DFT results

tetragonal ordered PbZr0.5Ti0.5O3 (P4mm, #99) | DFT (r2SCAN) | calculated maximum gap around the Fermi energy 2.829 eV | calculated HOMO-LUMO gap 2.829 eV